Computed values

* Mn2PBr (P3m1), on the lattice of Mn2PI: rVV10 net magnetization 0.04 μB/atom
* BeCo₂O₃ (Imm2): PBE net magnetization 0.00 μB/atom
* PdRhCo₄Pt₂ (P2/m): PBEsol net magnetization 1.10 μB/atom
* Mn₃Ru₃In₂C₂ (P4mm), +3.6% shear strain between [001] and [110]: PBE net magnetization 0.76 μB/atom